First-principles data

amorphous-phase GeS₂, reaction Ge-S + H2S → Ge-SH + H-S of one molecule with one Ge-S bond, product of attack on a representative 2.21 Å Ge–S bond, attacked Ge initially coordinated by 4 S, leaving S by 2 Ge at 98° to that bond by r2SCAN+rVV10 (remark: a learned potential made the glass) => distance of the departing sulfur atom from the attacked germanium atom 3.23 Å, separation between the Ge under attack and the incoming molecule's S 2.24 Å, separation between the incoming molecule's S and the transferred H 4.49 Å, S(leaving)–H(transferred) distance 1.35 Å